compound & space group & theory & result \\
\hline
CaLiP & Pnma, #62 & DFT-HSE06 & calculated E$_{g}$ (direct) 2.03 eV; crystallographic density D$_{x}$ 2.28 g/cc; decomposition energy ΔE$_{d}$ (compound minus competing phases) -78 meV per atom \\
Fe$_{2}$ScGe$_{2}$ & I4/mmm, #139 & DFT-r2SCAN & K$_{0}$ 120 GPa \\
K$_{3}$B$_{6}$O$_{10}$Cl & R3m, #160 & DFT-HSE06 & calculated E$_{g}$ (direct) 6.93 eV \\
Zn$_{2}$MgN$_{2}$ & P$\bar{3}$m1, #164 & AFQMC on cohesion (with the RPA's size correction) & cohesive energy from auxiliary-field quantum Monte Carlo 3.16 eV per atom; relative correlation contribution to the cohesive energy 58 % \\